Sn2O3 [R-3, no. 148], T = 300 K by r²SCAN+rVV10 -> cubic-to-harmonic force ratio in percent at classical thermal displacements 16, 100 × τ_4ph⁻¹/τ_total⁻¹ for heat-carrying modes 4, percentage of κ_lat carried by phonon coherences 1